Simulation summary

Compound, Space group, Case, Theory, Remark, Result
Ca2ZnO3, No. 71, -, DD-r2SCANH, -, theoretical band gap E_g 5.31 eV
Mo2IrSi3, No. 123, -, HSEsol, -, theoretical band gap E_g 0.00 eV
β-TiBr3, -, -, r2SCAN+rVV10, "doubtful: the k-mesh, or the interpolation on it, may be too coarse", density of states N(E) averaged over approximately E_F ± 0.2 eV 0.844 states/eV per atom; spin polarization near the Fermi level 60.72 %; largest local magnetic moment (spin contribution) 0.138 μB
Cs3RbAu2Sb2, No. 6, -, MACE-MPA-0 (machine-learned potential), -, lowest zone-center optical phonon frequency (negative if imaginary) 26.55 cm⁻¹
VMn2, No. 139, -, WC, -, density of states N(E) averaged over approximately E_F ± 0.2 eV 1.155 states/eV per atom; mean magnitude of the group velocity on the Fermi surface 3.139 10⁵ m/s
Mg2Cd3SSe4, No. 160, +0.75% biaxial strain in the (0001) plane, vdW-DF2, -, energy relative to the unstrained structure 0.687 meV per atom; avg. in-plane stress (+ = tension) 0.574 GPa
MgCoSb, No. 216, -, HSE06, -, density of states N(E) averaged over approximately E_F ± 0.2 eV 0.597 states/eV per atom; mean magnitude of the group velocity on the Fermi surface 6.805 10⁵ m/s
RbK4CuO2Se, No. 123, -, vdW-DF-cx, -, atomic volume 27.9 A^3/atom
HfV3CN2, No. 44, -, PBEsol, -, density of states N(E) averaged over approximately E_F ± 0.2 eV 0.615 states/eV per atom; shear modulus (VRH average) 145.5 GPa; E_VRH 366.0 GPa; Poisson's ratio (Voigt–Reuss–Hill average) 0.257; polycrystalline longitudinal elastic wave velocity v_l 7.297 km/s; transverse sound velocity v_t of the polycrystalline aggregate 4.171 km/s
ScNi4Ga, F-43m, -, PBEsol, -, atomic volume 12.4 A^3/atom
SrN3I, P21/m, -, HSE06, doubtful, electron band mass 0.94 m0
InAlGa2P4, No. 38, -, HSE06, -, formation energy from the elements -0.50 eV atom⁻¹
NiRhAl2, No. 225, -, rSCAN, -, atomic volume 12.6 A^3/atom
Mg3MoP4, No. 31, -, TM, -, atomic volume 23.3 A^3/atom
BaPd2Ag4, No. 139, -, r2SCAN+SOC, -, formation energy from the elements -0.20 eV atom⁻¹
TiMoCu2, Imm2, -, HSE06, -, formation energy from the elements 0.27 eV atom⁻¹
In3Al3Sb2As4, No. 156, -, PBEsol, -, shear modulus (VRH average) 28.08 GPa; E_VRH 72.14 GPa; elastic tensor component C11 98.53 GPa; elastic tensor component C12 38.91 GPa; elastic tensor component C13 30.53 GPa; elastic tensor component C33 105.1 GPa
Pd4Al3, No. 71, -, r2SCAN, without LO-TO splitting, ω_max(Γ) 344 cm⁻¹
NbWSSe3, No. 156, at 2 GPa, r2SCAN+rVV10, -, atomic volume 20.0 A^3/atom
Ca3SnSe4, No. 65, -, optB88-vdW, -, atomic volume 27.0 A^3/atom
LaRu2Ga2, I4/mmm, -, r2SCAN+SOC, -, formation energy from the elements -0.49 eV atom⁻¹
BeZnTe2, No. 160, +2.4% biaxial strain in the (0001) plane, r2SCAN, -, atomic volume 26.6 A^3/atom
CsAgC2, No. 123, -, optB88-vdW, -, B_0 26 GPa
Bi2In2S5O, P1, -, MACE-MPA-0 (machine-learned potential), -, transverse sound velocity v_t of the polycrystalline aggregate 1.606 km/s; θ_D^el 186.9 K
BaBi2O6, P-31m, -, PET-OMAD-S (machine-learned potential), -, B_0 70 GPa
BaCu2, No. 191, -, HSE06, -, atomic volume 25.8 A^3/atom
GeIn2S2Te2, No. 160, on the lattice of SnIn2S2Te2, PBEsol, -, theoretical band gap E_g 0.00 eV
MgSc2C2, No. 164, -, PBEsol, -, atomic volume 13.1 A^3/atom
KNa2Au3SbAs, No. 160, -, r2SCANh, -, theoretical band gap E_g 0.73 eV
Gd2B, R-3m, -, PBEsol, -, density of states N(E) averaged over approximately E_F ± 0.2 eV 1.564 states/eV per atom; mean magnitude of the group velocity on the Fermi surface 1.638 10⁵ m/s; spin polarization near the Fermi level -3.79 %; elastic tensor component C11 44.55 GPa; elastic tensor component C12 47.58 GPa; elastic tensor component C13 23.94 GPa
GaAl2BSb4, No. 38, -, LAK, doubtful: it includes the strain energy of another functional's geometry, formation energy from the elements 0.03 eV atom⁻¹
Al4AsSbBi2, No. 10, at 2 GPa, PBEsol, without LO-TO splitting, ω_max(Γ) 280 cm⁻¹